r2SCAN meta-GGA predicts that the (11$\bar{2}$0) surface plane of ZrTa$_3$Al$_2$C$_2$ [No. 156] (7.8 Å film) has a mean nearest-neighbour distance of 2.282 Å, a slab thickness d between the centres of the outermost atoms of 6.671 Å and a minimum interatomic distance of 2.035 Å.
r2SCAN meta-GGA predicts that the (10-10) surface of Ru5Rh [R32] (5.4 Å film) has a mean nearest-neighbour distance of 2.514 Å, a slab thickness d between the centres of the outermost atoms of 3.948 Å and a minimum interatomic distance of 2.466 Å.
DFT (PBEsol) predicts that the (1 0 0) surface plane of Sr$_2$Cu$_2$CoO$_2$S$_2$ [No. 139] (5.7 Å film) has a mean nearest-neighbour distance of 2.192 Å, a slab thickness d between the centres of the outermost atoms of 4.339 Å and a minimum interatomic distance of 1.857 Å.
r2SCAN meta-GGA gives the (1 1 0) surface plane of Ti$_5$Mo [No. 2] (10.5 Å film) a mean nearest-neighbour distance of 2.583 Å, a slab thickness d between the centres of the outermost atoms of 9.431 Å and a minimum interatomic distance of 2.320 Å.